Formula; Symmetry; Method; Result
CsCoS2; R3m; DFT (PBEsol); ΘD (elastic) 342.3 K
Rb2PuO2Cl4; C2/m, no. 12; r2SCANh; largest local magnetic moment (spin contribution) 2.263 μB